First-principles data

| Formula | Symmetry | Functional | Result |
|---|---|---|---|
| Ca2Rh2In | Immm | r²SCAN | elastic constant (C11) 141 GPa; elastic constant (C12) 87.1 GPa; elastic constant (C13) 50.6 GPa; elastic constant (C22) 157 GPa; elastic constant (C23) 33.3 GPa; elastic constant (C33) 99.3 GPa |
| tetragonal HfPd4Pt4 | I4/mmm | r²SCAN | theoretical band gap 0.00 eV |
| hexagonal TiMoGaC | P6_3mc | r²SCAN | nearest neighbours (Ti–C) 2.09 Å; nearest neighbours (Mo–C) 2.12 Å; nearest neighbours (Mo–Ga) 2.76 Å |
| tetragonal Ca2Co3As4 | P-4m2 | r²SCAN | nearest neighbours (Co–As) 2.26 Å; nearest neighbours (Ca–Co) 3.10 Å |
| orthorhombic BiIn2TaO8 | Cmmm | r²SCAN | hole mass (along a) 1.9 m_e; hole mass (along c) 2.1 m_e; hole mass (along b) 2.2 m_e |
| hexagonal Hf4AuPN2 | P-6m2 | r²SCAN | formation energy -1.37 eV per atom |
| tetragonal TaPt3Al2 | P4/mmm | r²SCAN | plasma frequency 5.68 eV; rms Fermi velocity 5.78 ×10⁵ m/s; resistivity times mean free path 10.6 ×10⁻¹⁶ Ω m²; lowest plasma frequency 5.61 eV; highest plasma frequency 5.80 eV; resistivity times mean free path along best axis 10.2 ×10⁻¹⁶ Ω m² |
| rhombohedral Sr3Pd7In2 | R-3m | r²SCAN | resistivity times mean free path along worst axis 28.5 ×10⁻¹⁶ Ω m² |